Computed values

Crystal; Case; Theory; Remark; Result
Si(001) with an overlayer of HfO2; mean line of the regular Si atoms inside the Si in a stack; r2SCAN ΔSCF on HSE06 geometries; one small model of the interface; Si 2p core-level binding energy referenced to the VBM of silicon and calibrated against one experimental peak 99.31 eV
one Mo atom on suspended graphene with a V2 defect whose 4 dangling-bond atoms are exchanged alternately for N and O; -; HSE06+rVV10 on r2SCAN+rVV10 geometries; "not checked against measurements; leaving the opening costs more"; through-plane migration barrier across the sheet from the landing site 0.10 eV
α-Al2O3; N substituting for O (N_O), charge 0, spin 1/2, about C2 symmetry, nucleus: Al with 5 O at 1.84 to 2.02 Å and 1 N at 2.02 Å, 2.02 Å from the atom with the most spin, mean of 2 alike; r2SCAN on HSE06 geometries; the isotropic part lacks core polarization; "a_iso(²⁷Al) 4.09 MHz; ²⁷Al anisotropic hyperfine constant b (A∥ = a + 2b) 3.49 MHz"
Pb_i in amorphous Si3N4; mean over cells' lowest sites; DD-PBE0 on r2SCAN geometries; "not checked against measurements; a learned potential made the glass; the guest binds to a flaw of the glass in some cells"; trap level Et − Ev (+2/0) 2.18 eV